1. MnPd2Pt in #123: LDA orbital moment m_orb of the most strongly magnetic element 0.061 Bohr magnetons, Hill-averaged Poisson ratio 0.330, polycrystalline longitudinal sound velocity 4.961 km s⁻¹, transverse elastic wave velocity in the polycrystal 2.497 km s⁻¹, ΘD (elastic) 346.8 K